Computed values

Compound	Symmetry	Case	Functional	Remark	A_iso(¹⁷⁷Hf) [MHz]	¹⁷⁷Hf dipolar HFC A_dip (A∥ = A_iso + 2A_dip) [MHz]
HfO2	Pca21	F on O's site next to La on Hf's site, charge -1, spin 1/2, on the O site with 3 Hf at a mean 2.10 Å, about C1 symmetry, nucleus: Hf with 6 O at 2.07 to 2.40 Å and 1 F at 2.15 Å, with the most spin	HSE06	hardly checked against measurements for such a metal; this charge is never the stable one; the electron may be partly the host's own; the orbital term is left out, and may be large; the isotropic part lacks core polarization	6.59	7.57